Simulation summary

At the MACE-MPA-0 (machine-learned potential) level, orthorhombic perovskite TiFeO3 shows a ΔE (vs. R-3 phase) of 71.29 meV per atom.
According to SevenNet-l3i5 (machine-learned potential), monoclinic Ba2BiTaO6 has a ΔE (vs. R-3 phase) of -0.15 meV per atom.
At the WC level, LiNbO3 (space group C2/m) (remark: doubtful: it includes the strain energy of another functional's geometry) shows a ΔE (vs. R-3 phase) of 29.95 meV per atom.
According to DFT (LDA), orthorhombic CdTiO3 (space group Pnma, No. 62) (remark: doubtful: it includes the strain energy of another functional's geometry) has a ΔE (vs. R-3 phase) of 23.16 meV per atom.
At the rev-vdW-DF2 level, S (space group P3221, No. 154) shows a ΔE (vs. R-3 phase) of -14.66 meV per atom.
At the rSCAN level, C (space group Ia-3) (remark: doubtful: it includes the strain energy of another functional's geometry) shows a ΔE (vs. R-3 phase) of -132.5 meV per atom.